Formula	Symmetry	Functional	Result
ZnBeTe2	Cm	r2SCAN+rVV10	mean Bader basin volume (Zn) 16.4 Å³; mean Bader basin volume (Be) 3.1 Å³; mean Bader basin volume (Te) 40.5 Å³
Sr4Pd3Au	Pmm2	r²SCAN	permittivity at 633 nm (ε1) -1.3; permittivity at 633 nm (ε2) 14